diamond-cubic Ge in Fd3̄m, O in an interstitial position paired with O in an interstitial position (Oᵢ–Oᵢ), at the measured lattice, charge 0, Cs symmetry | r2SCAN | ⟨d(O–Ge)⟩ (other O of the defect pair, 2 neighbors, 64-site cell, 1 k-point): 1.791 angstrom | average distance between one of the two defect O atoms and 2 neighboring Ge atoms (64-site supercell, single k-point): 1.789 angstrom | total spin magnetic moment: 0 μ_B